Calculated properties

Formula & Space group & System & Method & Result \\
\hline
BaMn3S4 & I-42d, No. 122 & - & DFT (r2SCAN) & atomic volume 24.4 A^3/atom \\
Cs15Bi(PO4)4Se4 & P1, No. 1 & (1-10) surface plane & DFT (r2SCAN) & surface energy 0.18 J/m^2 \\
MgCo2Ge2 & I4/mmm, No. 139 & - & DFT (r2SCAN) & total magnetic moment per atom 0.00 Bohr magnetons per atom \\
Ag2CuVTe4 & P-42m & - & r²SCAN+rVV10 & total magnetic moment per atom 0.00 Bohr magnetons per atom \\